Computed values

We ran DFT-HSE06 on Ca2IrO5 (Pnma) and found that its calculated E_gap is 1.85 eV.